{"formula": "InBrI2", "sg": "Cm", "xc": "HSE06+D3", "mass per unit volume [g cm⁻³]": 4.171, "mean NN distance [Å]": 2.607, "a-axis length [Å]": 14.56, "cell parameter along the b axis [Å]": 4.323, "c [Å]": 6.245, "angle between the a and c axes of the conventional cell [°]": 114.7}
{"formula": "Cu2Te", "sg": "P63/mmc", "xc": "DFT-r2SCAN", "mass per unit volume [g cm⁻³]": 7.280, "mean NN distance [Å]": 2.474, "a-axis length [Å]": 4.215, "c [Å]": 7.549, "mean Cu-site bond distance (CN = 8) [Å]": 2.686, "expt.": "Cu2Te (hexagonal, P6/mmm): density 7.34 g/cm³"}